Computed values

According to DD-RSH-CAM, F on O's site in ceria (CeO2) [Fm-3m] (remark: a further charge may be stable; this method missed its lab check) has a maximum stable charge state of 1 e and a lowest stable charge state of 0.00 e. At the r2SCAN with HSE06 band edges level, a Ta(Ga) center in α-Ga₂O₃ [R-3c] (remark: a further charge may be stable) shows a maximum stable charge state of 2 e and a lowest stable charge state of 0.00 e. At the HSE06 level, S on Sb's site in zinc-blende InSb [F-43m] (remark: a further charge may be stable; this method missed its lab check) shows a maximum stable charge state of 1 e and a lowest stable charge state of 0.00 e. According to DD-RSH-CAM, As on Al's site in AlSb [F-43m] (remark: a charge may not be stable; a further charge may be stable) has a maximum stable charge state of 2 e and a lowest stable charge state of -2 e. According to DD-RSH-CAM, a F(Si) center in FeSi-type RuSi [P2₁3] (remark: this method missed its lab check) has a maximum stable charge state of 1 e and a lowest stable charge state of -1 e. According to DD-RSH-CAM, Cu on B's site in BN [F-43m] (remark: this method missed its lab check) has a maximum stable charge state of 1 e and a lowest stable charge state of -2 e. At the r2SCAN with HSE06 band edges level, a Se(O) center in polar orthorhombic O₂Zr (Wyckoff 4a site, coordinated by 3 Zr and 1 O, mean neighbour distance 2.23 Å) (remark: a further charge may be stable) shows a maximum stable charge state of 4 e and a lowest stable charge state of 0.00 e. According to r2SCAN with HSE06 band edges, a Niᵢ center in rutile O₂Ti (remark: a lower state may be missing; a further charge may be stable) has a maximum stable charge state of 4 e and a lowest stable charge state of 0.00 e. According to DD-RSH-CAM, interstitial As in 2H-WSe2 [P63/mmc] (remark: a charge may not be stable; a lower state may be missing; this method missed its lab check) has a maximum stable charge state of 2 e. At the DD-RSH-CAM level, La on Ti's site in rhombohedral BaTiO3 [R3m] (remark: a lower state may be missing; a charge may not be stable; the carriers may be the host's own; a further charge may be stable; this method missed its lab check) shows a maximum stable charge state of 1 e. According to DD-RSH-CAM, a Zr(Mo) center in 2H-MoS₂ [P6₃/mmc] has a maximum stable charge state of 0.00 e and a lowest stable charge state of -2 e. According to HSE06, a Cl(O) center in c-In₂O₃ (remark: a further charge may be stable; this method missed its lab check) has a maximum stable charge state of 1 e and a lowest stable charge state of 0.00 e. According to HSE06, a Tiᵢ center in wurtzite AlN (remark: a lower state may be missing; this method missed its lab check) has a maximum stable charge state of 4 e and a lowest stable charge state of 0.00 e. According to HSE06, a Znᵢ center in cubic ordered InAs₀.₂₅P₀.₇₅ [P-43m] (alloy with an ordered atomic arrangement) (remark: a lower state may be missing; a further charge may be stable; this method missed its lab check) has a maximum stable charge state of 2 e and a lowest stable charge state of 0.00 e. According to HSE06, a P(Sb) center in orthorhombic Sb₂Se₃ (Wyckoff position 4c, coordinated by 6 Se at an average distance of 2.95 Å) (remark: a further charge may be stable) has a maximum stable charge state of 2 e. At the HSE06 level, Al on Cd's site in wurtzite CdS [P63mc] (remark: this method missed its lab check) shows a maximum stable charge state of 1 e and a lowest stable charge state of 0.00 e.